Calculations on polar orthorhombic (Pca21) ZrO2 with Ni on 6.25% of the cation sites and compensating vacancies on 3.12% of the O sites (stress-free, one quasi-random Zr30Ni2O62 cell, uniform polarization reversal with the polar and spacer layers swapping roles) with HSE06 on r²SCAN+rVV10 geometries (remark: not checked against measurements) yield a ferroelectric switching barrier of 28.9 meV per formula unit.
With HSE06 on r²SCAN geometries, we obtain for a Zn atom (bonded to 4 O at 1.92 to 2.02 Å) (the lower in coupling of 2 such) in amorphous GaZnO_x (Ga/Zn = 1/2) (undefected host, quenched structure no. 1) (remark: such values missed their lab check; a learned potential made the glass) a QCC C_Q for Zn-67 of -13.7 MHz.
Calculations on the (010) surface of ZrSi2 (Cmcm) (outer planes as cut: Si/Zr/Si2/Zr at depths of 0.0/0.8/2.9/5.0 Å, axes: 3.7 × 14.8 × 3.7 Å) with rev-vdW-DF2 (remark: not checked against measurements) yield a specific surface energy of 1.9 J m⁻².
With B2GP-PLYP-D3(BJ)//ωB97X-D3(BJ), we obtain for the gas-phase EI fragmentation InO2 + e⁻ → [InO]⁺ (ion–neutral complex) + O + 2e⁻ (remark: not checked against measurements) a thermochemical threshold at 0 K of 11.18 eV.